β-Si3N4(0001) with 6.0 NH2 and 6.0 NH per nm², reaction N-H* + TaCl5 → N-TaCl4* + HCl (first ligand exchange), 1.50 nm² cell by r²SCAN+rVV10 (remark: other bonds change too) → ZPE contribution to the overall reaction energy, with reactants and products both at infinite separation -0.12 eV